formula  symmetry  method  remark  energy relative to the composition-weighted average of WN and WP in their P6̄m2 forms [meV atom⁻¹]
W₃PN₂  R32  r2SCAN  doubtful: the cell and its end members may not have kept one structure  249.2